r2SCAN gives BaCaSn (Pnma) a shear modulus G of 19.6 GPa, a Young modulus of 48.2 GPa, a Poisson's ratio (μ) of 0.23, a D_calc of 4.30 g/cc, a modulus of hydrostatic compression of 29.5 GPa and a universal anisotropy factor AU of 0.31.

r2SCAN+rVV10 predicts that C3BiH9 (P-1) has a shear modulus G of 3.5 GPa, a Young modulus of 9.3 GPa, a Poisson's ratio (μ) of 0.31, a D_calc of 3.13 g/cc, a modulus of hydrostatic compression of 8.2 GPa and a universal anisotropy factor AU of 3.6.